Calculated properties

| formula | space group | system | method | remark | result | observed |
|---|---|---|---|---|---|---|
| trigonal WTiSi2C4 | P3m1, no. 156 | - | N12 | doubtful: it includes the strain energy of another functional's geometry | formation energy 0.1 eV per atom | - |
| rhombohedral CdHg3ZnTe5 | R3m, no. 160 | - | HSE | - | theoretical band gap 0.4 eV | - |
| monoclinic BaH2O7Br2 | C2/c, no. 15 | - | r2SCAN+D3(BJ) | - | theoretical widest gap near the Fermi level 4.792 eV; theoretical gap between filled and empty levels 4.792 eV | - |
| orthorhombic LaCuIn2 | Cmcm, no. 63 | - | PET-OMat-S (machine-learned potential) | - | bulk modulus 61 GPa | - |
| Ta4W5 | I4/mmm | - | GGA-PBEsol | - | elastic constant C33 435.4 GPa; elastic constant C44 91.73 GPa; Poisson's ratio (Hill average) 0.335; longitudinal speed of sound in a polycrystal 4.652 km/s; transverse speed of sound in a polycrystal 2.320 km/s; elastic Debye temperature 304.9 K | - |
| monoclinic ZrTa2C3 | C2/c, no. 15 | - | r²SCAN | - | lattice constant a 5.562 Å; lattice constant b 9.624 Å; lattice constant c 5.550 Å | - |
| orthorhombic Zr3S | Cmcm, no. 63 | (010) surface plane, 10.0 Å thin film | r²SCAN | - | theoretical band gap 0.0 eV | - |
| triclinic In4GaBAs6 | P1, no. 1 | Si-for-B substitution, 1/4 substitution | HSE | - | theoretical gap between filled and empty levels 0.000 eV | - |
| orthorhombic Ba2SiO4 | Pnma, no. 62 | - | SCAN | doubtful: it includes the strain energy of another functional's geometry | formation energy -3.3 eV per atom | formation enthalpy -544.8 kcal/mol, or -3.375 eV/atom |
| A15 Mo3Ge | - | - | GGA-PBEsol | - | density of states within about 0.4 eV of the Fermi level 0.505 states/eV per atom | - |
| tetragonal MgLa2Si2 | P4/mbm, no. 127 | Ca-for-La substitution, 1/12 substitution | PET-OMat-S (machine-learned potential) | - | substitution energy 0.7 eV | - |
| tetragonal In2AlPAs2 | I-4m2, no. 119 | - | TPSSh | - | theoretical widest gap near the Fermi level 1.331 eV; theoretical gap between filled and empty levels 1.331 eV | - |
| tetragonal Zr2Pt12CuAg | I4/mmm, no. 139 | - | PET-OMAD-S (machine-learned potential) | - | shear modulus (Hill average) 86.31 GPa; Young's modulus (Hill average) 229.9 GPa; highest zone-centre vibration of the computed cell 203.1 cm⁻¹; energy of mixing from ZrPt6Cu and ZrPt6Ag in the P4/mmm structure 3.757 meV/atom; Poisson's ratio (Hill average) 0.332; longitudinal speed of sound in a polycrystal 4.334 km/s | - |
| monoclinic MoAl4 | Cm, no. 8 | Bi-for-Al substitution (site 1 of 7), 8.33% Bi-doped | HSE | - | density of states within about 0.4 eV of the Fermi level 0.240 states/eV per atom | - |
| orthorhombic Rh3NiPt3 | Cmcm, no. 63 | - | PET-OMat-S (machine-learned potential) | - | bulk modulus 234 GPa | - |
| monoclinic MgCd2Se3 | Cc, no. 9 | - | HSE | - | hole mass (harmonic mean over directions) 0.369 m_e | - |
| YAuAgIn | F-43m | (110) surface, 7.3 Å film | HSE | - | work function 3.9 eV | - |
| hexagonal Zr5ZnSn3 | P63/mcm, no. 193 | Hg-for-Zn substitution, 1/4 substitution | HSE | - | density of states within about 0.4 eV of the Fermi level 0.586 states/eV per atom | - |
| triclinic LiMnAsO5 | P-1, no. 2 | neutral antisite As on the Mn sublattice (site 1 of 2), supercell size: 32 atoms | GGA-PBEsol | - | net spin moment of the cell 4 μB; largest spin moment on one atom 2.943 μB | - |
| trigonal Cs3RbK2Sb2 | P3m1, no. 156 | (11-20) surface plane, 9.2 Å thin film | HSE | - | theoretical band gap 0.4 eV | - |
| orthorhombic BaSbO2Cl | Cmcm, no. 63 | (100) surface plane, 8.7 Å thin film | sX-LDA | - | theoretical band gap 2.3 eV | - |
| rhombohedral Fe4Co3 | R-3m, no. 166 | - | r2SCAN+rVV10 | - | magnetic moment 2.4 μB per atom | - |
| PtBi2 | Pnnm | (001) surface, 10.4 Å film | HISS+SOC | - | work function 4.5 eV | - |
| CdHg5S2Te4 | P3m1 | Se substituting for Te (site 3 of 4), 1 in 12 | r²SCAN | - | substitution energy -0.2 eV | - |